First-principles data

[vdW-DF2] atomic O adsorbed on Cu(100), with half a layer of Cl in fourfold hollows (c(2×2)), coverage 0.99 per nm²: d_min(O_ads-Cu_surf) = 2.03 Å